DFT results

CsH<sub>2</sub>PO<sub>2</sub> (cesium hypophosphite) (Pnma)
functional: r²SCAN
mean phonon frequency (Cs): 57 cm-1
mean phonon frequency (H): 1338 cm-1
mean phonon frequency (P): 471 cm-1
mean phonon frequency (O): 407 cm-1

PtSbAs (P213)
functional: r²SCAN
highest polar longitudinal frequency: 245 cm-1

Ta<sub>4</sub>N<sub>5</sub> (I4/m)
functional: r²SCAN
resistivity rise at 300 K: 0.36 % per K
resistivity at 77 K: 16 μΩ cm
resistivity of 8nm wire along best of three axes at 300 K: 53 μΩ cm
current weighted mean free path at 300 K: 3.1 nm
Drude lifetime at 300 K: 2.2 fs
electronic thermal conductivity by Wiedemann Franz at 300 K: 9.4 W/(m K)

CoPt<sub>2</sub>O<sub>6</sub> (P-31m), temperature: 600 K
functional: r²SCAN+U
median speed (heat carriers along the best direction): 1.9 km/s
median lifetime (heat carriers along the best direction): 9.7 ps

AuAlTe (C2/m), temperature: 300 K
functional: r²SCAN+rVV10
remark: metallic, and in good metals electrons carry most of the heat; the lattice part leaves out scattering by electrons, so may be too high
lattice thermal conductivity: 4.5 W/(m K)
isotopically pure lattice thermal conductivity: 4.6 W/(m K)
lattice thermal conductivity in 100 nm grains: 3.0 W/(m K)
lattice thermal diffusivity: 2.8 mm²/s
isochoric heat capacity: 1.60 MJ/(m³ K)
heat capacity weighted anharmonic linewidth percent of frequency: 1.3

Sr<sub>5</sub>Ag<sub>2</sub>O<sub>8</sub> (I4/mmm), temperature: 300 K
functional: r²SCAN
cubic forces at classical thermal displacements percent of harmonic: 18
four phonon percent of heat carrying phonons scattering: 9
tunnelling percent of conductivity: 9

CuAl(SO<sub>4</sub>)<sub>2</sub> (C2/m), mobile holes (h⁺)
functional: HSE06 + SOC
remark: The holes are so heavy that they may hop rather than move in bands, which the calculation assumes
Seebeck coefficient at 600 K (doping 1e+18 per cm³): 816 μV/K
Seebeck coefficient at 600 K (doping 1e+19 per cm³): 618 μV/K
Seebeck coefficient at 600 K (doping 1e+20 per cm³): 419 μV/K
Seebeck coefficient at 600 K (doping 1e+21 per cm³): 216 μV/K

WZ indium phosphide, temperature: 600 K
functional: r²SCAN+rVV10
frequency below which heat is carried (50%): 47 cm-1
frequency below which heat is carried (90%): 99 cm-1

Dion–Jacobson perovskite RbSr<sub>2</sub>Nb<sub>3</sub>O<sub>10</sub>, CB electrons
functional: r²SCAN + SOC
highest power factor over relaxation time (with a coefficient of at least 100 microvolt per K, 900 K): 11 ×10¹⁰ W/(m K² s)

YMgInS4 (Imma)
functional: r²SCAN
electron Frohlich coupling: 0.836
electron polaron binding: 34 meV
electron polaron mass: 0.25 m_e
hole Frohlich coupling: 1.85
hole polaron binding: 76 meV
mean longitudinal polar phonon: 40 meV

NdTe<sub>2</sub> (neodymium ditelluride) (P4/nmm), mobile holes (h⁺)
functional: r²SCAN + SOC
remark: The undoped crystal's own electrons and holes change the coefficient by 10 μV/K or more up to 10²⁰ per cm³ at 300 K, up to 10²¹ at 600 K and up to 10²¹ at 900 K, and the second set's often at heavier doping and lower temperature too. Those values, of which some even have their sign reversed, hang on the overlap, and on giving electrons and holes the same relaxation time. r2SCAN can close a real gap
Seebeck coefficient at 900 K (doping 1e+18 per cm³): 1 μV/K
Seebeck coefficient at 900 K (doping 1e+19 per cm³): 1 μV/K
Seebeck coefficient at 900 K (doping 1e+20 per cm³): 1 μV/K
Seebeck coefficient at 900 K (doping 1e+21 per cm³): -1 μV/K

cubic yttria, Y 3d photoelectron line, reference: yttrium, in space group 194
functional: r²SCAN
binding energy from the valence band top: 154.54 eV
binding energy shift: -1.26 eV
initial state part of the shift: -3.72 eV
screening part of the shift: 2.46 eV

pyrite-type tin dioxide (Pa-3), temperature: 600 K
functional: r²SCAN
median free path (heat carriers): 20 nm
median speed (heat carriers): 3.4 km/s
median lifetime (heat carriers): 5.4 ps

InSiTe (R-3m), at 600 K
functional: r²SCAN+rVV10
lattice thermal conductivity: 6.1 W/(m K)
isotopically pure lattice thermal conductivity: 6.2 W/(m K)
lattice thermal conductivity in 100 nm grains: 4.1 W/(m K)
lattice thermal diffusivity: 4.5 mm²/s
isochoric heat capacity: 1.36 MJ/(m³ K)
heat capacity weighted anharmonic linewidth percent of frequency: 1.3

KSmTe<sub>2</sub> (R-3m)
functional: HSE
electronic permittivity: 5.87
refractive index: 2.42
birefringence: 0.380
reflectance below the gap: 0.173
electronic polarisability: 21.3 Å³ per formula unit

Cr<sub>4</sub>OF<sub>11</sub> (P2)
functional: r²SCAN+U and HSE06
elastic constant (C44): 31.2 GPa
elastic constant (C55): 33.6 GPa
elastic constant (C66): 102 GPa
elastic constant (C15): -14.1 GPa
elastic constant (C25): -10.8 GPa
elastic constant (C35): -21.7 GPa